Compound  Case  Theory  Remark  Result
a free-standing (001) film of 6 cation layers cut from polar orthorhombic (Pca21) ZrO2  polar axis c, 1×2 cell, with 2 × (OH⁻ added on the positive face and H⁺ added on the negative face), doped with 2 Sc for Zr and 1 O vacancy per 53 Å² cell, dopants in the middle layers  r²SCAN+rVV10  not checked against measurements; the doped film is only metastable; includes a lasting rearrangement of the host; includes a rearrangement of a face  solution energy (taking up bixbyite Sc2O3 and giving off monoclinic ZrO2) 0.210 eV per Sc
isolated slab of 7 cation layers cleaved from bulk α-Al₂O₃ (corundum, R3̄c) along the (0001) plane  indexed on a 4.8 × 4.8 × 13.0 Å cell, 2×2 cell, bare, doped with 1 Sc for Al per 78 Å² cell, dopants in the middle layers  one-shot HSE06 on r²SCAN+rVV10 orbitals and geometries  not checked against measurements  solution energy (taking up bixbyite Sc2O3 and giving off corundum) 1.059 eV per Sc
a free-standing (0001) film of 6 cation layers cut from hexagonal (P-3m1) La2O3  indexed on a 3.9 × 3.9 × 6.1 Å cell, 2×2 cell, bare, doped with 1 Sc for La per 53 Å² cell, dopants in the second cation layer  one-shot HSE06 on r²SCAN+rVV10 orbitals and geometries  not checked against measurements  solution energy (taking up bixbyite Sc2O3 and giving off hexagonal La2O3) 0.890 eV per Sc